Computed values

| Compound | Space group | Theory | Result |
|---|---|---|---|
| Ba2PdO4 | I4/mmm | r²SCAN | first-neighbor distance r(Pd–O) 2.03 Å; first-neighbor distance r(Ba–O) 2.67 Å |
| K3Sc2UTe6 | C2/m | r2SCAN+rVV10 | first-neighbor distance r(Sc–Te) 2.97 Å; first-neighbor distance r(U–Te) 3.14 Å; first-neighbor distance r(K–Te) 3.39 Å |
| La3Ge2Cl | Immm | r²SCAN | first-neighbor distance r(La–Cl) 3.07 Å; first-neighbor distance r(La–Ge) 3.07 Å |
| WCo5Pt6 | Cmmm | r²SCAN | first-neighbor distance r(Co–Pt) 2.65 Å; first-neighbor distance r(W–Co) 2.68 Å |
| Ni8Sn2Ge | Immm | r²SCAN | first-neighbor distance r(Ni–Ge) 2.27 Å; closest Ni–Ni contact distance 2.52 Å; first-neighbor distance r(Ni–Sn) 2.52 Å |
| LiGdP2S6 | P-1 | r²SCAN | first-neighbor distance r(P–S) 1.99 Å; first-neighbor distance r(Li–S) 2.52 Å; first-neighbor distance r(Gd–S) 2.78 Å |
| Sc2H2Br3Cl | P3m1 | r2SCAN+rVV10 | first-neighbor distance r(Sc–H) 2.05 Å; first-neighbor distance r(Sc–Cl) 2.64 Å; first-neighbor distance r(H–Br) 2.75 Å; first-neighbor distance r(Sc–Br) 2.76 Å |
| pyrochlore iridate Pr2Ir2O7 | - | r²SCAN | first-neighbor distance r(Ir–O) 2.03 Å; first-neighbor distance r(Pr–O) 2.26 Å |
| Tl2NpI4Br2 | C2/m | r2SCAN+rVV10 | first-neighbor distance r(Np–Br) 2.73 Å; first-neighbor distance r(Np–I) 2.99 Å; first-neighbor distance r(Tl–Br) 3.38 Å |
| ScTiGe4 | Amm2 | r²SCAN | closest Ge–Ge contact distance 2.53 Å; first-neighbor distance r(Ti–Ge) 2.71 Å; first-neighbor distance r(Sc–Ge) 2.75 Å |
| RbNa3Ga4Se6 | C2/m | r2SCAN+rVV10 | closest Ga–Ga contact distance 2.40 Å; first-neighbor distance r(Ga–Se) 2.44 Å; first-neighbor distance r(Na–Se) 3.01 Å; first-neighbor distance r(Rb–Se) 3.21 Å |
| Ga2SbAs | I-42d | r2SCAN+rVV10 | first-neighbor distance r(Ga–As) 2.46 Å; first-neighbor distance r(Ga–Sb) 2.63 Å |
| Pt3AlB | R-3c | r²SCAN | first-neighbor distance r(Pt–B) 2.21 Å; first-neighbor distance r(Pt–Al) 2.47 Å |
| Ba2CaAu4Ga3 | P-4m2 | r²SCAN | first-neighbor distance r(Au–Ga) 2.63 Å; first-neighbor distance r(Ca–Au) 2.91 Å; first-neighbor distance r(Ba–Au) 3.48 Å |
| CaFe4As12 skutterudite | - | r²SCAN | first-neighbor distance r(Fe–As) 2.36 Å; first-neighbor distance r(Ca–As) 3.13 Å |
| Zn2GeSe4 | I-4 | r²SCAN | first-neighbor distance r(Ge–Se) 2.38 Å; first-neighbor distance r(Zn–Se) 2.46 Å |